We ran r2SCAN molecular dynamics on one impact of a neutral 6.8 eV Xe atom on clean (111) surface of platinum (impact at 30° to the surface normal on a slab at 0 K, incoming line at perpendicular distances of 0.83 and 1.94 Å from two uppermost Pt atoms) (remark: not checked against measurements; one trajectory, not a mean) and found that its kinetic energy of the reflected Xe is 2.26 eV, its share of its energy that the reflected Xe keeps is 33.3 %, its exit angle of the reflected Xe (from the normal) is 41 degrees and its scattering angle of the reflected Xe (from its incident direction) is 114 degrees.